First-principles data

Compound, Space group, System, Method, V/N [Å^3/atom]
PbGeS2, Pmc21, -1.5% uniaxial strain along [100], optB88-vdW, 24.9